* gas-phase dissociation Mo(MeCp)(CO)2(NO) → Mo(MeCp)(CO)(NO) + CO: B2GP-PLYP-D3(BJ)//ωB97X-D3(BJ) (remark: not checked against measurements) BDE(0 K) 2.29 eV
* alpha-quartz SiO2, (H_i–F_i) defect complex, charge 0, atom: Si with 3 O at 1.60 to 1.62 Å and 1 F at 1.62 Å, 1.6 Å from the defect: r2SCAN ground-state partial charge on silicon from Bader analysis 3.24 e, Si Bader charge variation ΔQ with respect to the perfect lattice 0.01 e
* the reaction Ru(CH3CH)Cp(CO)2* → RuCp(CO)2* + CH3CH* on Ru(10-11): harmonic transition-state theory on r2SCAN+rVV10//rev-vdW-DF2 (remark: the same calculation in rev-vdW-DF2 missed its lab check on barriers; the barrier may be far too high, as the path may not begin at the reactant's lowest pose) log₁₀ of the forward rate constant k_f (s⁻¹) at 200 °C 7.8, log₁₀ of the forward rate constant k_f (s⁻¹) at 300 °C 8.8, log₁₀ of the forward rate constant k_f (s⁻¹) at 400 °C 9.4, log10 of the reverse rate constant in s⁻¹ at 300 °C, per site at unit coverages 2.4
* amorphous Ta2O5 with 4.7 OH per nm², reaction O-H* + HfCl4 → O-HfCl3* + HCl at a full inhibitor layer of trimethoxy(propyl)silane (bound by Si(nPr)(OMe)3 + H* → SiC5H13O2* + CH4O; 1.6 per nm²), 1.27 nm² cell, gas at 10 Pa: transition-state theory on ωB97M-V//r2SCAN+rVV10 (remark: not checked against measurements; one patch of a glass that a learned potential made; the slab has a lower form; with estimated vibrations) Arrhenius E_a of the reaction from the adsorbed state at 250 °C 0.71 eV, log10 of the surface reaction rate constant relative to the adsorbed state, k in s⁻¹, T = 250 °C 6.2, log10 of the reverse rate constant in s⁻¹ at 250 °C 8.9, Arrhenius-form activation energy for release of the gaseous product from the surface at 250 °C 0.31 eV, log10[k_des(product) (s⁻¹)] at 250 °C 12.5, log10 of the reactive sticking coefficient at 250 °C 0.0
* free-standing HfO2 slab (parent phase: monoclinic P21/c, orientation: (011), cation layers: 8), 5 H2O adsorbed on each surface per 37 Å² cell: r2SCAN on r2SCAN+rVV10 geometries (remark: the same calculation in r2SCAN+rVV10 missed its lab check) surface formation energy (mean of both faces, relative to the crystal and free H2O at 0 K) -0.79 J/m², ΔE per adsorbed H2O with respect to the clean film (negative when adsorption is favored) -1.184 eV
* a-Al2O3 with a surface OH coverage of 7.2 per nm², reaction O-H* + MoO2Cl2 → O-MoO2Cl* + HCl at a full inhibitor layer of iodoethane (bound by EtI + H* → C2H5* + HI; 4.5 per nm²), supercell area 1.11 nm², p_gas = 10 Pa: transition-state theory on r2SCAN+rVV10 (remark: not checked against measurements; a higher saddle may lie on the way; an unconfirmed saddle; one patch of a glass that a learned potential made; the slab has a lower form; with estimated vibrations) Arrhenius E_a of the reaction from the adsorbed state at 400 °C 0.47 eV, log10 A (s⁻¹), reaction from the adsorbed state, 400 °C 13.2, log10 of the surface reaction rate constant relative to the adsorbed state, k in s⁻¹, T = 400 °C 9.7, log10 of the reverse rate constant in s⁻¹ at 400 °C 12.7, log10 of the reactive sticking coefficient at 400 °C -1.0
* an isolated pair of neutral Na and V atoms, lowest electronic state found, spin-unrestricted: scalar-relativistic r2SCAN expectation value of the S² operator with the atoms 1.6 Å apart 6.18, expectation value of the S² operator with the atoms 1.8 Å apart 6.18, expectation value of the S² operator with the atoms 2 Å apart 6.13, expectation value of the S² operator with the atoms 2.2 Å apart 6.14, expectation value of the S² operator with the atoms 2.4 Å apart 6.17, expectation value of the S² operator with the atoms 2.6 Å apart 6.21
* a shorted capacitor of polar (Pca21) Hf0.5Zr0.5O2 (001) on W(110) and under Mo(110), 8 cation planes thick, ordered alloy, bcc W and bcc Mo strained to fit the film, abrupt single-domain model, polarization counted from cubic fluorite, polarized away from the top interface, at the interface that the polarization points away from: r2SCAN+rVV10 (remark: not checked against measurements) film–electrode spacing, measured from the outermost cations to the first electrode plane 2.80 Å, vertical buckling in the electrode's terminating layer at the interface 0.28 Å, electrode Bader charge (half nearest the interface) 3.13 e/nm², mean Bader charge q_Bader of the film's outermost O -1.24 e, Δz_max of the film's O beyond its outermost cations 1.49 Å
* monoclinic As2Se3 (P21/c), interstitial H, with the pure elements as reservoirs: rev-vdW-DF2 with HSE06 band edges (remark: a lower state may be missing; not checked against measurements) midgap formation energy 0.65 eV, equilibrium charge state for a mid-gap Fermi level 1 e
* bare silicon (001) surface with a 2×1 reconstruction, band of the antisymmetric deformation of CH3 bonded to Si (2 modes per cell) at the reacting site after the step SiH3CH3(g) → SiH2CH3* + H* (at neighbouring atoms of two dimers in one row (bare Ge and bare Ge)), cell covering 2.4 square nanometres: PBEsol (remark: not checked against measurements; the product may have lower forms; rough, from few k-points) per-cell infrared absorption intensity summed over x and y in the surface plane 25 km/mol
* oxygen vacancy in a stack of a-Ta2O5 between two TiN(001) electrodes, within the amorphous Ta2O5 layer, d = 9.0 Å from the electrode's outermost plane, interface 1, 3 Ta neighbours, 8.6×10¹³ cm^-2: r2SCAN (remark: one site in one model; only metastable here; the oxide holds a little charge at the Fermi level) stable charge state for E_F at the electrode Fermi level 0.00 e
* aqueous conversion of [Ni(C3H4N2)(OH)(H2O)4]⁺ (octahedral, triplet, ligand bound by 1 ring N, protonated at ring N) to [Ni(C3H4N2)(OH)(H2O)3]⁺ (square pyramidal, triplet, ligand bound by 1 ring N, protonated at ring N), balanced by liquid water; ligand, in any protonation state: imidazole: PBE0-D3(BJ)/SMD//B3LYP-D4 with no outer waters (remark: not checked against measurements) standard-state Gibbs free energy change (25 °C) 0.5 kJ mol⁻¹